According to r²SCAN, Au2 La1 Si2 Y1 in No. 164 has an unscreened plasma frequency of 2.84 eV, a √⟨v_F²⟩ of 4.42 ×10⁵ m/s, a figure of merit ρ0λ of 30.4 ×10⁻¹⁶ Ω m², a minimum plasma energy ħω_p of 1.69 eV, a largest intraband plasma frequency of 3.27 eV and a resistivity–mean free path product along the best axis of 24.4 ×10⁻¹⁶ Ω m². At the r²SCAN level, Mn4 V1 W1 in No. 216 shows an unscreened plasma frequency of 2.76 eV, a √⟨v_F²⟩ of 2.00 ×10⁵ m/s, a figure of merit ρ0λ of 14.1 ×10⁻¹⁶ Ω m² and a current spin polarisation P of 29 %. According to r²SCAN, Ca3Ag8Au in R3m has an unscreened plasma frequency of 4.22 eV, a √⟨v_F²⟩ of 5.78 ×10⁵ m/s, a figure of merit ρ0λ of 17.6 ×10⁻¹⁶ Ω m², a minimum plasma energy ħω_p of 3.98 eV, a largest intraband plasma frequency of 4.66 eV and a resistivity–mean free path product along the best axis of 15.7 ×10⁻¹⁶ Ω m². According to r²SCAN, trisodium nitride (Na3N) in No. 62 has an unscreened plasma frequency of 0.39 eV, a √⟨v_F²⟩ of 2.06 ×10⁵ m/s, a figure of merit ρ0λ of 971 ×10⁻¹⁶ Ω m², a minimum plasma energy ħω_p of 0.37 eV, a largest intraband plasma frequency of 0.40 eV and a resistivity–mean free path product along the best axis of 805 ×10⁻¹⁶ Ω m². At the r²SCAN level, Cu2 Pd5 Sb1 Sr2 in No. 127 shows an unscreened plasma frequency of 2.74 eV, a √⟨v_F²⟩ of 5.36 ×10⁵ m/s, a figure of merit ρ0λ of 36.7 ×10⁻¹⁶ Ω m², a minimum plasma energy ħω_p of 2.36 eV, a largest intraband plasma frequency of 3.38 eV and a resistivity–mean free path product along the best axis of 26.7 ×10⁻¹⁶ Ω m². At the r²SCAN level, Al4 Mn1 Ni3 in No. 123 shows an unscreened plasma frequency of 4.86 eV, a √⟨v_F²⟩ of 5.08 ×10⁵ m/s, a figure of merit ρ0λ of 11.1 ×10⁻¹⁶ Ω m², a minimum plasma energy ħω_p of 4.30 eV, a largest intraband plasma frequency of 5.12 eV and a resistivity–mean free path product along the best axis of 9.66 ×10⁻¹⁶ Ω m². According to r²SCAN, Gd3 Zn11 in No. 71 has an unscreened plasma frequency of 3.75 eV, a √⟨v_F²⟩ of 4.63 ×10⁵ m/s, a figure of merit ρ0λ of 18.0 ×10⁻¹⁶ Ω m², a minimum plasma energy ħω_p of 3.44 eV, a largest intraband plasma frequency of 4.17 eV and a resistivity–mean free path product along the best axis of 15.0 ×10⁻¹⁶ Ω m². At the r²SCAN level, Ca3Ga8Al3 in Immm shows an unscreened plasma frequency of 4.68 eV, a √⟨v_F²⟩ of 7.20 ×10⁵ m/s, a figure of merit ρ0λ of 17.6 ×10⁻¹⁶ Ω m², a minimum plasma energy ħω_p of 3.84 eV, a largest intraband plasma frequency of 5.33 eV and a resistivity–mean free path product along the best axis of 14.8 ×10⁻¹⁶ Ω m². At the r²SCAN level, Se1 Si1 Th1 in No. 139 shows an unscreened plasma frequency of 2.91 eV, a √⟨v_F²⟩ of 7.31 ×10⁵ m/s, a figure of merit ρ0λ of 46.9 ×10⁻¹⁶ Ω m², a minimum plasma energy ħω_p of 0.63 eV, a largest intraband plasma frequency of 3.53 eV and a resistivity–mean free path product along the best axis of 32.1 ×10⁻¹⁶ Ω m². According to r²SCAN, Ba1 Ca1 Pt1 Si3 in No. 69 has an unscreened plasma frequency of 2.78 eV, a √⟨v_F²⟩ of 3.85 ×10⁵ m/s, a figure of merit ρ0λ of 27.0 ×10⁻¹⁶ Ω m², a minimum plasma energy ħω_p of 1.58 eV, a largest intraband plasma frequency of 3.33 eV and a resistivity–mean free path product along the best axis of 19.1 ×10⁻¹⁶ Ω m². According to r²SCAN, Y3MgC4 in Immm has an unscreened plasma frequency of 2.98 eV, a √⟨v_F²⟩ of 4.19 ×10⁵ m/s, a figure of merit ρ0λ of 25.2 ×10⁻¹⁶ Ω m², a minimum plasma energy ħω_p of 2.56 eV, a largest intraband plasma frequency of 3.22 eV and a resistivity–mean free path product along the best axis of 22.0 ×10⁻¹⁶ Ω m². According to r²SCAN, Ni8 Ti1 Y3 in No. 160 has an unscreened plasma frequency of 2.44 eV, a √⟨v_F²⟩ of 2.21 ×10⁵ m/s, a figure of merit ρ0λ of 19.7 ×10⁻¹⁶ Ω m², a minimum plasma energy ħω_p of 2.10 eV, a largest intraband plasma frequency of 2.59 eV and a resistivity–mean free path product along the best axis of 17.6 ×10⁻¹⁶ Ω m².